Calculated properties

DFT (PBEsol) gives monoclinic MgSbS2Cl (No. 12) a transverse speed of sound in a polycrystal of 2.549 km/s and an elastic Debye temperature of 300.6 K.
DFT (PBEsol) gives CoPt2Pd2 (I4mm) a transverse speed of sound in a polycrystal of 2.408 km/s and an elastic Debye temperature of 333.5 K.
hybrid DFT (HSE06) gives trigonal SrCr2Sb2 (No. 164) a transverse speed of sound in a polycrystal of 2.017 km/s and an elastic Debye temperature of 220.3 K.
PET-OMAD-S (machine-learned potential) predicts that tetragonal MgCdSi2P4 (No. 82) has a transverse speed of sound in a polycrystal of 3.033 km/s and an elastic Debye temperature of 368.3 K.